Calculations on WTaSe₃Te (space group P3m1, trigonal) with optB86b-vdW yield a density of states within about 0.2 eV of the Fermi level of 0.601 states/eV per atom. With PBE, we obtain for LaNiC₂ (lanthanum nickel dicarbide) (space group Amm2, orthorhombic) a density of states within about 0.2 eV of the Fermi level of 0.512 states/eV per atom and a mean Fermi velocity of 2.943 10⁵ m/s. With PBEsol, we obtain for Ru2N (space group R-3m) (+5.4% shear strain between [0001] and [1-100]) a density of states within about 0.2 eV of the Fermi level of 1.055 states/eV per atom and a mean Fermi velocity of 4.287 10⁵ m/s. With PBE, we obtain for WRu₃ (space group Pm3̄m, cubic) (same cell size and shape as NbRu₃) a density of states within about 0.2 eV of the Fermi level of 0.903 states/eV per atom, a mean Fermi velocity of 4.877 10⁵ m/s, a shear modulus (Hill average) of 155.8 GPa, a Young's modulus (Hill average) of 394.6 GPa, an elastic constant C11 of 416.0 GPa and an elastic constant C12 of 213.8 GPa.